Simulation summary

fluorine incorporated in place of oxygen in the amorphous InGaZnO4 network, at the oxygen site bound to gallium at 1.85 and 1.86 Å and to zinc at 2.11 Å before defect formation
functional: r2SCAN
remark: a learned potential made the glass; not checked against measurements; one site in one model
Fermi level, counted upwards from the conduction band minimum, at which the ion takes two electrons and parts into a neutral O vacancy and a distant ion (charge +1): 0.61 eV